DFT results

HSE06-D3(BJ) on r²SCAN+rVV10 geometries predicts that one O2 molecule on free-standing monolayer 1H-MoS2 with one S vacancy in the upper face (dissociated and chemisorbed) (remark: bonds of the sheet break open; one such state, which may not be the lowest) has a computed gap between the filled and empty levels at Γ (in a periodic sheet of 80 atoms) of 2.10 eV.
HSE06-D3(BJ) on r²SCAN+rVV10 geometries gives one N2 molecule on unsupported monolayer h-BN containing a four-vacancy cluster (one N site and its three first neighbors) with substitutional O at its 6 edge sites (at the transition state for passing through) a computed gap between the filled and empty levels at Γ (in a periodic sheet of 68 atoms) of 5.88 eV.
HSE06-D3(BJ) on r²SCAN+rVV10 geometries predicts that one Ne atom on free-standing monolayer h-BN with a triangular nine-atom hole (six B and three N) whose 9 rim atoms each carry one H (in its physisorption well) has a computed gap between the filled and empty levels at Γ (in a periodic sheet of 96 atoms) of 5.26 eV.